Simulation summary

WC gives SnSi₂Ge₃(110) surface (No. 36) (7.9 Å film, hydrogen-capped) an ionization potential of 4.68 eV. DFT (PBEsol) gives the (110) surface of Mg2SSe (I-42d) (8.2 Å film) an ionization potential of 6.30 eV.